DFT results

With optB88-vdW, we obtain for Rh₆MoW [P6̄m2] a density of states within about 0.2 eV of the Fermi level of 0.820 states/eV per atom.

With optB88-vdW, we obtain for CuPdSr₂ [R3m] a density of states within about 0.2 eV of the Fermi level of 0.576 states/eV per atom and a mean Fermi velocity of 5.180 10⁵ m/s.

Calculations on V5Pd [Cmmm] (at 4.5 GPa) with rev-vdW-DF2 yield a density of states within about 0.2 eV of the Fermi level of 0.900 states/eV per atom.

Calculations on Ru₅Ta [P6̄2m] with HSE06 hybrid DFT yield a density of states within about 0.2 eV of the Fermi level of 0.779 states/eV per atom.